Simulation summary

Ra2MnTiO5 (Ima2) by derived from Berry phases for the Born charges (r²SCAN+U) → maximum principal-axis Born charge Z* for Ti 5.62 e
Fe7Ti5O18 (P1) by derived from Berry phases for the Born charges (r²SCAN+U) → maximum principal-axis Born charge Z* for Ti 6.44 e
Li4Mn2Ti3V3O16 (P1) by derived from Berry phases for the Born charges (r²SCAN+U) → maximum principal-axis Born charge Z* for Ti 7.56 e